formula & space group & method & net magnetic moment μ [μB/atom] \\
\hline
HfCrB$_4$ & Cmmm & r²SCAN & 0.00 \\